HfZr3O8 in P1, neutral Zr vacancy (site 3 of 3), 36-atom cell / PBE / total spin moment m_s of the cell: 4 Bohr magnetons / largest atomic spin magnetic moment: 0.671 Bohr magnetons
NiCoGeSi in P2_1/m, (0 1 0) surface plane, 9.7 Å film / SevenNet-l3i5 (machine-learned potential) / surface energy γ: 1.4 J m-2
GeSi2 in Cm, neutral Ge antisite on the Si site (Ge_Si) (site 2 of 8), 24-atom cell, Si-rich / PBEsol / defect formation enthalpy ΔH_f: 0.0 eV
Al9Ta2Ti in C2/m / PET-OMAD-S (machine-learned potential) / formation energy per atom: -0.3 eV per atom
Al3In3Sb2P2As2 in Cm / PBE / directionally averaged hole effective mass (harmonic mean): 0.124 m0
RuS2 in Pnnm / PBE / formation energy per atom: -0.5 eV per atom; vs lab value: RuS2 (Pa-3): formation enthalpy -201 kJ/mol
GaBSb2 in P3m1 / r2SCAN / average DOS within approximately ±0.4 eV of the Fermi level: 0.079 states/eV per atom
GaInSSe, S-site As (As_S) in a sheet, 1 in 9 / PBE / largest atomic spin magnetic moment: 0.437 Bohr magnetons